Tc on Hf's site in monoclinic HfO2 (space group P21/c) (net spin 3 μB at charge 0 and 2 μB at charge -1) was studied in hybrid DFT (HSE06) (remark: such energies were too low in their lab check), where its E<sub>em</sub> for electron capture at q = 0 (vertical, if radiative) equals 0.97 eV and its vertical photoionisation energy for electron release from charge state -1 equals 2.67 eV.